Computed values

NaBeN (space group Cmce) | DFT-r2SCAN | shear modulus μ: 39 GPa | Young modulus: 101 GPa
Sr2CrWO6 (space group I4/m) | DFT-r2SCAN | shear modulus μ: 96 GPa | Young modulus: 246 GPa
K3TaO4 (space group Pmn21) | DFT-r2SCAN | shear modulus μ: 8 GPa | Young modulus: 23 GPa
Sr3NiCu3 intermetallic (space group C2/m) | DFT-r2SCAN | shear modulus μ: 17 GPa | Young modulus: 44 GPa